Calculated properties

We ran r2SCAN meta-GGA on an O atom (bonded to 2 In and 1 Ga; to 3 In and 1 Ga without the defect; 3.37 Å from the defect) at an O vacancy (charge 0; the missing O was bonded to 2 In, 1 Ga and 1 Zn; nearest metals Zn at 1.8 Å, Ga at 1.9 Å, In at 2.6 Å, In at 2.6 Å and Ga at 3.3 Å) in a-InGaZnO<sub>4</sub> at a low density of 4.75 g/cm³ (remark: such values missed their lab check; a learned potential made the glass) and found that its ¹⁷O NMR quadrupolar coupling parameter C_Q is 2.13 MHz and its η (EFG) is 0.70.
We ran HSE06 hybrid DFT on m-Hf<sub>0.5</sub>Zr<sub>0.5</sub>O<sub>2</sub> (space group P21/c) with substitutional La at 3.12% and Gd at 3.12% of cation sites plus charge-compensating vacancies at 1.56% of O sites (unstressed, disorder represented by a single Hf<sub>15</sub>Zr<sub>15</sub>LaGdO<sub>63</sub> quasirandom cell) and found that its one third of the trace of the static dielectric tensor at fixed strain is 18.7, its smallest eigenvalue of the static ε<sub>r</sub> tensor at zero strain change is 16.1, its middle principal static relative permittivity at fixed strain is 19.5 and its largest principal static dielectric constant at fixed strain is 20.5.